Calculated properties

Q: What does LDA give for the point defect Ti_{Y} in sodium yttrium fluoride [R-3m, No. 166] (substitution level 1/4)?
A: The calculated largest gap near EF is 4.645 eV and the calculated energy separation between the highest filled and lowest empty states is 0.000 eV.

Task: estimate the HSE06 result for the neutral point defect V_{Al} in WZ aluminum arsenide (cell size N_atoms = 36).
Answer: calculated largest gap near EF 1.442 eV, calculated energy separation between the highest filled and lowest empty states 0.430 eV, total spin moment per cell 3 μB and largest atomic spin magnetic moment 0.297 μB
Experiment gives undoped AlAs (F-43m) a band gap of 2.16 eV (298 K).

Q: What does PBEsol give for Sc substituting for Ti (site 2 of 2) in BaSr2Ti3O9 [P-3m1] (1 in 6)?
A: The calculated largest gap near EF is 2.184 eV and the calculated energy separation between the highest filled and lowest empty states is 0.000 eV.

Task: estimate the HSEsol result for the point defect Cd_{Ag} in ReAg2Cl6 [R-3, No. 148] (12.5% Cd doping) (remark: doubtful: the k-mesh, or the interpolation on it, may be too coarse).
Answer: calculated largest gap near EF 1.574 eV and calculated energy separation between the highest filled and lowest empty states 0.391 eV

Q: What does PBE give for the neutral point defect V_{N} (site 6 of 8) in ordered Ge1.5Si1.5N4 [Pm, No. 6] (cell size N_atoms = 28)?
A: The calculated largest gap near EF is 0.970 eV and the calculated energy separation between the highest filled and lowest empty states is 0.000 eV.

Task: estimate the PBE0 result for ordered Na0.5Li0.5C [C2, No. 5].
Answer: calculated largest gap near EF 5.455 eV and calculated energy separation between the highest filled and lowest empty states 5.455 eV

Q: What does PBEsol give for the neutral point defect Ge_{Si} (site 1 of 2) in ordered Ge0.5Si2.5N4 [I-4, No. 82] (cell size N_atoms = 56)?
A: The calculated largest gap near EF is 3.565 eV and the calculated energy separation between the highest filled and lowest empty states is 3.565 eV.

Q: What does PBE+D3(BJ) give for a neutral In vacancy in InAl3As4 [Amm2] (32-atom cell) (remark: doubtful)?
A: The calculated largest gap near EF is 0.787 eV.